{"compound": "CaIrO3-type sodium magnesium fluoride", "method": "r2SCAN", "theoretical density [g/cm³]": 3.18, "energy relative to competing phases [meV per atom]": 28, "cohesive energy [eV per atom]": 4.57, "lab value": "NaMgF3 (orthorhombic perovskite, Pnma): density 3.058 g/cm³ (298 K)"}
{"compound": "BaSrAl4O8", "space_group": "P21", "method": "HSE06", "computed minimum vertical gap between the valence and conduction bands [eV]": 6.03}
{"compound": "AsFeTi", "space_group": "Pnma", "method": "r2SCAN", "maximum local magnetic moment [μB]": 2.50, "net magnetization [T]": 0.00, "Fermi-level spin polarization magnitude [%]": 0.00, "energy advantage of parallel spin alignment over the best alternative arrangement [meV per magnetic atom]": -39}
{"compound": "Ga2Se2S", "space_group": "Imm2", "method": "r2SCAN+rVV10", "computed band gap E_g [eV]": 1.81}